Calculations on Zr6GeBi2 [#189] (P-62m ordering, 42% unlike pairs) with TM (remark: doubtful: it includes the strain energy of another functional's geometry) yield a total energy minus that of the P-62m configuration in which 50% of pairs are unlike of 113.0 meV/atom.
Calculations on C5H4N2O3S2 [#2] ((001) in-plane biaxial strain of -3.6%) with r²SCAN+D3(BJ) yield a maximum first-shell S–neighbour separation r_max of 1.755 Å.